Crystal & Case & Method & Remark & 1σ of ΔE$_B$(O 1s, initial state) over 48 sites, each averaged over O within 4 Å of the defect, referenced to those atoms without the defect [eV] \\
\hline
glassy InGaZnO$_4$ & O vacancy holding one H (charge +1) & r²SCAN & not checked against measurements; a learned potential made the glass; with the core hole its sign may differ; some sites aren't minima in HSE06; some sites include a lasting rearrangement of the glass & 0.08 \\